Simulation summary

Crystal, Method, Remark, Result
isolated W adatom on Cu(111) with 25% Ni in the top layer, r2SCAN+rVV10, not checked against measurements; the added element's arrangement is assumed, hopping diffusion barrier in the easiest direction 0.699 eV; barrier for exchange with a surface atom 0.977 eV
isolated Ga adatom on Ag(111), RPBE, the same calculation in r2SCAN+rVV10 missed its lab check on barriers, hopping diffusion barrier in the easiest direction 0.029 eV
single germanium adatom on bare TiN(111) ending in Ti, rev-vdW-DF2, the same calculation in r2SCAN+rVV10 missed its lab check on barriers; the program warned about an electronic state, hopping diffusion barrier in the easiest direction 0.246 eV
isolated Co adatom on Mo(110) with 25% Ta in the top layer, PBEsol, not checked against measurements; functionals disagree on its spin; the added element's arrangement is assumed, hopping diffusion barrier in the easiest direction 0.722 eV
single Co adatom on one pseudomorphic layer of Re grown on Ru(0001), r2SCAN+rVV10, not checked against measurements; the added element's arrangement is assumed, hopping diffusion barrier in the easiest direction 0.208 eV
a single Mn adatom on Pt(111) under 3% of biaxial compression, r2SCAN+rVV10, not checked against measurements, hopping diffusion barrier in the easiest direction 0.130 eV
a single Cr adatom on Rh(110), PBEsol, the same calculation in r2SCAN+rVV10 missed its lab check on barriers, hopping diffusion barrier in the easiest direction 0.194 eV; hopping diffusion barrier in the second easiest direction 1.251 eV; barrier for exchange with a surface atom 0.529 eV